r²SCAN shifted to the HSE06 gap predicts that Nb₂O₁₅Sr₄Ti₃ (space group R3̄m) has a long-wavelength limit of the optical refractive index n_∞ of 2.23, an ε_∞ of 4.98, an index of refraction at 589 nm of 2.33, a Δn(λ → ∞) of 0.005, a birefringence Δn at 589 nm of 0.005 and an Abbe number of 17.